Simulation summary

When Rh6CuNiAl4 (space group #139) (biaxial ε∥ = +1.2%, (001) plane) is calculated with PET-OMat-S (machine-learned potential), the strain energy Es is 3.310 meV per atom and the average in-plane normal stress (+ tensile, − compressive) is 3.315 GPa.